Calculated properties

a single Ni adatom on Au(100) | transition-state theory on RPBE with r2SCAN+rVV10's prefactor (remark: the same calculation in r2SCAN+rVV10 missed its lab check on barriers) | jump rate per path along the easiest diffusion direction at 25 °C 0.00060 s⁻¹ | jump rate per path along the easiest diffusion direction at 100 °C 0.94 s⁻¹ | jump rate per path along the easiest diffusion direction at 250 °C 4100 s⁻¹ | jump rate per path along the easiest diffusion direction at 400 °C 420000 s⁻¹